Simulation summary

1. the reaction Al(N(CH3)2)(acac)* → Al(acac)* + N(CH3)2* on Al-terminated θ-CuAl2(001), acac: acetylacetonate: harmonic transition-state theory on rev-vdW-DF2 (remark: this method missed its lab check on barriers; the surface itself rearranges) log10 of the backward rate constant in s⁻¹ (300 °C, per site at unit coverages) 9.1
2. conversion of the SiCl₃OC(CH₃)(CHC(CH₃)(O)) adsorbate to acetylacetonate and SiCl₃ adspecies at the Ru/Si-terminated (110) surface of the CsCl-type phase of RuSi, acac: acetylacetonate: harmonic transition-state theory on r²SCAN+rVV10//rev-vdW-DF2 (remark: the same calculation in rev-vdW-DF2 missed its lab check on barriers; DFT didn't follow the whole path) log10 of the backward rate constant in s⁻¹ (300 °C, per site at unit coverages) -0.6, log10 of the reaction probability per collision from the gas (300 °C) -2.6
3. H transfer from adsorbed SiHI₂ to the Ni/Si-terminated NiSi(010) surface (unit cell with b < a < c) to give SiI₂* and H*: harmonic transition-state theory on r²SCAN+rVV10//rev-vdW-DF2 (remark: the same calculation in rev-vdW-DF2 missed its lab check on barriers; the barrier may be far too high, as the path may not begin at the reactant's lowest pose) log10 of the backward rate constant in s⁻¹ (300 °C, per site at unit coverages) 2.5
4. SiH₃OC(CH₃)(CHC(CH₃)(O))* → SiH₂OC(CH₃)(CHC(CH₃)(O))* + H* on Mo(321): harmonic transition-state theory on optB88-vdW//rev-vdW-DF2 (remark: the same calculation in rev-vdW-DF2 missed its lab check on barriers; it probably has a faster way to split) log10 of the backward rate constant in s⁻¹ (300 °C, per site at unit coverages) 0.5, log10 of the reaction probability per collision from the gas (300 °C) 0.0
5. WI₂(ads) → WI(ads) + I(ads) on the W(110) surface: harmonic transition-state theory on r²SCAN+rVV10//rev-vdW-DF2 (remark: the same calculation in rev-vdW-DF2 missed its lab check on barriers; a pose with a barely broken bond is lower; a lower minimum than the products' lies just after the saddle; the path may not begin at the reactant's pose) log10 of the backward rate constant in s⁻¹ (300 °C, per site at unit coverages) 10.5
6. decomposition of adsorbed Mo(NH₂)(CO)₂ to adsorbed Mo(NH₂)(CO) and CO over the Mo/N-terminated (001) surface of β-Mo₂N: harmonic transition-state theory on optB88-vdW//rev-vdW-DF2 (remark: the same calculation in rev-vdW-DF2 missed its lab check on barriers) log10 of the backward rate constant in s⁻¹ (300 °C, per site at unit coverages) 7.8
7. the reaction Al(iPr-amd)I* → AlI* + iPr-amd* on Al/Ni-terminated NiAl(110), iPr-amd: N,N'-diisopropylacetamidinate: harmonic transition-state theory on r²SCAN+rVV10//rev-vdW-DF2 (remark: the same calculation in rev-vdW-DF2 missed its lab check on barriers; the saddle has no imaginary mode on a rigid slab; the barrier may be far too high, as the path may not begin at the reactant's lowest pose; DFT didn't follow the whole path) log10 of the backward rate constant in s⁻¹ (300 °C, per site at unit coverages) 8.7
8. loss of a C atom from CNH₂* to the Al-terminated Al₃Ti(110) surface, leaving NH₂* + C*: harmonic transition-state theory on RPBE//rev-vdW-DF2 (remark: a lower minimum than the products' lies just after the saddle) log10 of the backward rate constant in s⁻¹ (300 °C, per site at unit coverages) 0.2
9. elementary step MoO₂Br* → MoO₂* + Br* on Si-terminated MoSi₂(101̄1) (hexagonal phase): harmonic transition-state theory on optB88-vdW//rev-vdW-DF2 (remark: the same calculation in rev-vdW-DF2 missed its lab check on barriers; the surface itself rearranges) log10 of the backward rate constant in s⁻¹ (300 °C, per site at unit coverages) 6.5
10. the reaction Ta(CH3)* + H* → Ta* + CH4* on Al-terminated Al3Ta(110): harmonic transition-state theory on r²SCAN+rVV10//rev-vdW-DF2 (remark: the same calculation in rev-vdW-DF2 missed its lab check on barriers; the saddle is only one stage's, and another may be higher; DFT didn't follow the whole path) log10 of the backward rate constant in s⁻¹ (300 °C, per site at unit coverages) 9.2
11. reaction CH₃CH₂CH₂CH₃(a) → CH₃CH₂CH₂CH₂(a) + H(a) on Al-terminated γ-TiAl(110): harmonic transition-state theory on rev-vdW-DF2 (remark: this method missed its lab check on barriers; a lower minimum than the products' lies just after the saddle) log10 of the backward rate constant in s⁻¹ (300 °C, per site at unit coverages) 1.8
12. Al(CH₃)₃Cl* → Al(CH₃)₃* + Cl* on the Al-terminated RuAl(100) surface: harmonic transition-state theory on RPBE//rev-vdW-DF2 log10 of the backward rate constant in s⁻¹ (300 °C, per site at unit coverages) 9.3
13. SiH₂F* → SiHF* + H* on the Si-terminated NbSi₂(101̄2) surface: harmonic transition-state theory on rev-vdW-DF2 (remark: this method missed its lab check on barriers; the surface itself rearranges; further bonds break past the saddle) log10 of the backward rate constant in s⁻¹ (300 °C, per site at unit coverages) 8.7
14. SiClF₃* → SiF₃* + Cl* on the Si-terminated Mo₅Si₃(110) surface: harmonic transition-state theory on RPBE//rev-vdW-DF2 log10 of the backward rate constant in s⁻¹ (300 °C, per site at unit coverages) -1.4, log10 of the reaction probability per collision from the gas (300 °C) -12.3
15. elementary step SiCl₃CH₃* + * → CH₃* + SiCl₃* on Si-terminated CoSi₂(111): harmonic transition-state theory on RPBE//rev-vdW-DF2 (remark: a structure isn't fully relaxed) log10 of the backward rate constant in s⁻¹ (300 °C, per site at unit coverages) -4.1, log10 of the reaction probability per collision from the gas (300 °C) -22.2
16. the reaction Mo((CH3)3CN)2(N(CH3)2)2* → Mo((CH3)3CN)(N(CH3)2)2* + (CH3)3CN* on Si-terminated Mo3Si(110): harmonic transition-state theory on RPBE//rev-vdW-DF2 (remark: the barrier may be far too high, as the path may not begin at the reactant's lowest pose) log10 of the backward rate constant in s⁻¹ (300 °C, per site at unit coverages) -12.0, log10 of the reaction probability per collision from the gas (300 °C) -28.9
17. the reaction CO2* → CO* + O* on Rh(111) precovered with 6.0 O per nm², 1.01 nm² cell: harmonic transition-state theory on RPBE//rev-vdW-DF2 (remark: the barrier may be too high, as the path starts above the reactants' lowest state) log10 of the backward rate constant in s⁻¹ (300 °C, per site at unit coverages) 0.5, log10 of the reaction probability per collision from the gas (300 °C, if the layer doesn't block it) -20.0
18. CH₂C* → CHC* + H* on the Si-terminated tetragonal WSi₂(112) surface: harmonic transition-state theory on rev-vdW-DF2 (remark: this method missed its lab check on barriers) log10 of the backward rate constant in s⁻¹ (300 °C, per site at unit coverages) 2.1
19. the reaction cyclo[CH2CH2CH2CH2CH2CH2]* → cyclo[CH2CH2CH2CH2CH2CH]* + H* on N/Ti-terminated TiN(100): harmonic transition-state theory on RPBE//rev-vdW-DF2 log10 of the backward rate constant in s⁻¹ (300 °C, per site at unit coverages) 6.0, log10 of the reaction probability per collision from the gas (300 °C) -22.4
20. hydrogen transfer from Si₃H₈* to the Sc/Si-terminated ScSi(010) surface (c < a < b axis convention) to give SiH₃SiH₂SiH₂* and H*: harmonic transition-state theory on rev-vdW-DF2 (remark: this method missed its lab check on barriers; the program warned about an electronic state; it probably has a faster way to split) log10 of the backward rate constant in s⁻¹ (300 °C, per site at unit coverages) 9.7
21. the reaction H2* → 2 H* on Al/Rh-terminated RhAl(110): harmonic transition-state theory on optB88-vdW//rev-vdW-DF2 (remark: the same calculation in rev-vdW-DF2 missed its lab check on barriers; it probably has a faster way to split) log10 of the backward rate constant in s⁻¹ (300 °C, per site at unit coverages) 9.1, log10 of the reaction probability per collision from the gas (300 °C) 0.0
22. the reaction Ru(PhEt)(chd)* + O* → Ru(chd)* + cyclo[C(CH2CH3)CH(O)CHCHCHCH]* on Ru(10-15), PhEt: ethylbenzene, chd: 1,3-cyclohexadiene: harmonic transition-state theory on rev-vdW-DF2 (remark: this method missed its lab check on barriers; the saddle is only one stage's, and another may be higher; the barrier may be far too high, as the path may not begin at the reactant's lowest pose; the path may not begin at the reactant's pose; DFT didn't follow the whole path) log10 of the backward rate constant in s⁻¹ (300 °C, per site at unit coverages) -1.9
23. dissociation of adsorbed H₂ into 2 adsorbed H atoms on Ir(111) at a Si precoverage of 16.5 nm⁻², in-plane cell area 1.03 nm²: harmonic transition-state theory on RPBE//rev-vdW-DF2 (remark: the layer has a lower arrangement that the search missed; the layer is metastable) log10 of the backward rate constant in s⁻¹ (300 °C, per site at unit coverages) -2.3, log10 of the reaction probability per collision from the gas (300 °C) -8.2
24. the reaction cyclo[CH2CH2CH2CH2CHCH]* → cyclo[CH2CH2CH2CHCHCH]* + H* on Si-terminated C49-TiSi2(021) (axes a < c < b): harmonic transition-state theory on RPBE//rev-vdW-DF2 (remark: the surface itself rearranges) log10 of the backward rate constant in s⁻¹ (300 °C, per site at unit coverages) 9.1
25. surface reaction SiI₂N(C(CH₃)(NCH₃))(CH₃)(ads) → Me-amd(ads) + SiI₂(ads) on δ-Ni₂Si(100) (Ni termination, b < a < c), Me-amd: N,N'-dimethylacetamidinate: harmonic transition-state theory on optB88-vdW//rev-vdW-DF2 (remark: the same calculation in rev-vdW-DF2 missed its lab check on barriers; a bond is so stretched that an adsorbate may be little more than its pieces; the barrier may be too low, as DFT didn't follow the whole path) log10 of the backward rate constant in s⁻¹ (300 °C, per site at unit coverages) 6.3
26. the reaction Co(CH2CHCH2)(CO)3* → Co(CH2CHCH)(CO)3* + H* on Co/Si-terminated CoSi(100) precovered with 14.1 Si per nm², 1.56 nm² cell: harmonic transition-state theory on RPBE//rev-vdW-DF2 (remark: the surface itself rearranges; an adsorbed state may be short-lived; may be too fast, as any rise to the separated fragments isn't counted) log10 of the backward rate constant in s⁻¹ (300 °C, per site at unit coverages) 9.6
27. elementary step CH₂CH* + * → CH₂* + CH* on Si-terminated TaSi₂(101̄2): harmonic transition-state theory on optB88-vdW//rev-vdW-DF2 (remark: the same calculation in rev-vdW-DF2 missed its lab check on barriers; the surface itself rearranges) log10 of the backward rate constant in s⁻¹ (300 °C, per site at unit coverages) 3.0
28. the reaction Al(C2H5)3F* + IrF5* → Al(C2H5)2F* + Ir(C2H5)F5* on Al/Ir-terminated IrAl(110): harmonic transition-state theory on rev-vdW-DF2 (remark: this method missed its lab check on barriers; a lower path, on which other bonds change too, may exist; only an estimate, as no saddle converged; further bonds break past the saddle) log10 of the backward rate constant in s⁻¹ (300 °C, per site at unit coverages) -3.5
29. the reaction Al(iPr-amd)I2* → AlI2* + iPr-amd* on Al/Co-terminated CoAl(110), iPr-amd: N,N'-diisopropylacetamidinate: harmonic transition-state theory on optB88-vdW//rev-vdW-DF2 (remark: the same calculation in rev-vdW-DF2 missed its lab check on barriers; a bond is so stretched that an adsorbate may be little more than its pieces; only an estimate, as no saddle converged; further bonds break past the saddle) log10 of the backward rate constant in s⁻¹ (300 °C, per site at unit coverages) -9.3
30. scission of SiI₃CH₃* into SiI₂CH₃* and I* on the (011) face of PtSi terminated by Si (axes b < a < c): harmonic transition-state theory on RPBE//rev-vdW-DF2 log10 of the backward rate constant in s⁻¹ (300 °C, per site at unit coverages) -3.3, log10 of the reaction probability per collision from the gas (300 °C) -10.2
31. SiCl₃N(CH₃)₂* dissociation to SiCl₂N(CH₃)₂* + Cl* over Si-terminated TiSi(210) (lattice constants b < c < a): harmonic transition-state theory on RPBE//rev-vdW-DF2 log10 of the backward rate constant in s⁻¹ (300 °C, per site at unit coverages) -2.5, log10 of the reaction probability per collision from the gas (300 °C) -14.9